low-density amorphous InGaZnO4 (5.24 g/cm³), Ga atom (bonded to 3 O and 1 H; to 4 O without the defect; 1.74 Å from the defect) at an O vacancy holding two H (charge +2; as one H on metal and a hydroxyl; the missing O was bonded to 2 Ga and 2 Zn; nearest metals Ga at 1.8 Å, Ga at 1.9 Å, Zn at 2.6 Å, Zn at 3.4 Å and Zn at 3.6 Å) by r²SCAN (remark: not checked against measurements; a learned potential made the glass; includes a lasting rearrangement of the glass; without the cell's charged background, about 0.2 eV higher per unit of positive charge; with the core hole its sign may differ) -> Ga 1s binding energy shift in the initial-state approximation, relative to the Ga mean in the pristine film 0.57 eV, ΔEB(Ga 1s, initial state) with respect to the same site in the defect-free cell 0.43 eV